{"compound": "K3Ag2AuAs2", "space_group": "P2_1/m", "method": "PBEsol", "harmonic average of the effective mass of holes over crystal directions [mₑ]": 0.408, "total energy with respect to the C2/m-ordered phase [meV atom⁻¹]": 3.768}
{"compound": "In2HfBr2I4", "space_group": "C2/m", "system": "(100) in-plane biaxial strain of +3%", "method": "PBEsol", "remark": "doubtful", "harmonic average of the effective mass of holes over crystal directions [mₑ]": 0.743}
{"compound": "C8H8OSe2", "space_group": "P-1", "system": "at 2 GPa", "method": "rVV10", "remark": "doubtful: the cell isn't fully relaxed", "harmonic average of the effective mass of holes over crystal directions [mₑ]": 2.239}
{"compound": "YTaNi2Sn2", "space_group": "R3m", "method": "LAK", "harmonic average of the effective mass of holes over crystal directions [mₑ]": 0.672}
{"compound": "CsRbMgI4", "space_group": "Cmcm", "method": "r2SCAN+rVV10", "harmonic average of the effective mass of holes over crystal directions [mₑ]": 1.172}
{"compound": "Ge6SSe3Te2", "space_group": "P3m1", "system": "(0001) in-plane biaxial strain of +2%", "method": "PBEsol", "remark": "doubtful: the gap is so narrow that the bands may be inverted", "harmonic average of the effective mass of holes over crystal directions [mₑ]": 0.132}
{"compound": "Hg2Mg4S3Se3", "space_group": "P3m1", "method": "r²SCAN", "harmonic average of the effective mass of holes over crystal directions [mₑ]": 0.417}
{"compound": "NaAg2AlF6", "space_group": "Fm-3m", "system": "4.5 GPa", "method": "LDA", "harmonic average of the effective mass of holes over crystal directions [mₑ]": 3.175}